Calculated properties

Q: What does the RPA on the spins' coupling (on r2SCAN+U's orbitals) give for Ga$_{3}$MoO$_{6}$ in Cm?
A: The RPA energy difference ΔE = E(AFM) − E(FM) is -155 meV per magnetic atom.

Task: estimate the the RPA on the spins' coupling (on r2SCAN+U's orbitals) result for CuSe$_{4}$S$_{2}$Br$_{2}$ in P$\bar{1}$ (remark: too small to rank the orders).
Answer: RPA energy difference ΔE = E(AFM) − E(FM) -1 meV per magnetic atom